Calculated properties

formula, space group, case, functional, remark, result
InAlScYN4, No. 10, -, r²SCAN+rVV10, -, directional harmonic mean hole mass ⟨1/mh*⟩⁻¹ 0.833 m_e; enthalpy of mixing ΔH_mix from the P2/m end members YSc2InN4 and YAl2InN4 15.12 meV/atom
Ge4SSe3, P21/m, "sheet, 2 layers", rVV10, -, directional harmonic mean hole mass ⟨1/mh*⟩⁻¹ 0.416 m_e
ordered In0.25Al0.75Sb, No. 1, -, r²SCAN, -, directional harmonic mean hole mass ⟨1/mh*⟩⁻¹ 0.180 m_e
Zn3HgS2Se2, No. 25, -, GGA-PBEsol, -, directional harmonic mean hole mass ⟨1/mh*⟩⁻¹ 0.205 m_e
MnPbAgLiCl6, No. 146, -, HISS, -, directional harmonic mean hole mass ⟨1/mh*⟩⁻¹ 0.872 m_e; G_VRH 10.55 GPa; Young's modulus (Voigt–Reuss–Hill average) 28.33 GPa; maximum phonon frequency at Γ (simulation cell) 253.1 cm^-1; maximum local spin moment 4.658 μ_B; enthalpy of mixing ΔH_mix from the R-3 end members Ag2PbMnCl6 and Li2PbMnCl6 3.556 meV/atom
Cs2SrSn2S4, C2/m, -, GGA-PBEsol, -, directional harmonic mean hole mass ⟨1/mh*⟩⁻¹ 0.593 m_e; G_VRH 10.19 GPa; Young's modulus (Voigt–Reuss–Hill average) 26.77 GPa; Poisson's ratio νH in the Hill approximation 0.314; polycrystalline longitudinal elastic wave velocity vl 2.967 km s⁻¹
AgGaP2S6, C2, "sheet, 2 layers", TASK, doubtful, directional harmonic mean hole mass ⟨1/mh*⟩⁻¹ 0.813 m_e
Cu4Ac4O4Se3S, No. 107, -, r²SCAN, -, directional harmonic mean hole mass ⟨1/mh*⟩⁻¹ 0.692 m_e; enthalpy of mixing ΔH_mix from the P4/nmm end members AcCuOS and AcCuOSe -1.238 meV/atom
Co2Cs4Se3SF2, No. 8, -, r²SCAN, doubtful, directional harmonic mean hole mass ⟨1/mh*⟩⁻¹ 1.605 m_e
W2SrBaO8, No. 119, -, GGA-PBEsol, doubtful, directional harmonic mean hole mass ⟨1/mh*⟩⁻¹ 2.405 m_e
1T-SnSSe, -, "2D sheet, 2 layers thick", DFT-LDA, -, directional harmonic mean hole mass ⟨1/mh*⟩⁻¹ 0.651 m_e
CdZnSb2Te4Cl2, No. 12, -, r²SCAN, -, directional harmonic mean hole mass ⟨1/mh*⟩⁻¹ 0.645 m_e
Li2AgAsSe2S2, Fmm2, -, r²SCAN, -, directional harmonic mean hole mass ⟨1/mh*⟩⁻¹ 1.186 m_e; G_VRH 12.63 GPa; Young's modulus (Voigt–Reuss–Hill average) 33.93 GPa; maximum phonon frequency at Γ (simulation cell) 412.6 cm^-1; enthalpy of mixing ΔH_mix from the I-42m end members Li2AgAsS4 and Li2AgAsSe4 3.939 meV/atom; Poisson's ratio νH in the Hill approximation 0.343
LiRbH2Br4, No. 23, -, PBEsol+D3, -, directional harmonic mean hole mass ⟨1/mh*⟩⁻¹ 0.931 m_e; maximum phonon frequency at Γ (simulation cell) 1188 cm^-1
MgAs2, No. 33, -, vdW-DF-cx, -, directional harmonic mean hole mass ⟨1/mh*⟩⁻¹ 0.807 m_e
Cu2MgSiTeS3, No. 31, -, r²SCAN, doubtful, directional harmonic mean hole mass ⟨1/mh*⟩⁻¹ 0.840 m_e
Al2ScAg3O6, No. 12, -, r²SCAN+rVV10, doubtful, directional harmonic mean hole mass ⟨1/mh*⟩⁻¹ 2.348 m_e
Mg3ZnHgSTe4, Cm, -, r²SCAN, -, directional harmonic mean hole mass ⟨1/mh*⟩⁻¹ 0.314 m_e
CdPb5S6, No. 12, -, SCAN, -, directional harmonic mean hole mass ⟨1/mh*⟩⁻¹ 0.473 m_e
LuLiS2, No. 141, -, r²SCAN+D3(BJ), -, directional harmonic mean hole mass ⟨1/mh*⟩⁻¹ 0.550 m_e
Ba4InGa3Bi4, P3m1, -, GGA-PBEsol, doubtful: the gap is so narrow that the bands may be inverted, directional harmonic mean hole mass ⟨1/mh*⟩⁻¹ 0.284 m_e
Ba2Sr2Bi2S, I4/mmm, -, DFT-LDA, -, directional harmonic mean hole mass ⟨1/mh*⟩⁻¹ 0.386 m_e
Ca3SiO, Imma, -, r²SCAN, -, directional harmonic mean hole mass ⟨1/mh*⟩⁻¹ 0.098 m_e
Nb3TaMg8O18, No. 143, -, r²SCAN, doubtful, directional harmonic mean hole mass ⟨1/mh*⟩⁻¹ 1.396 m_e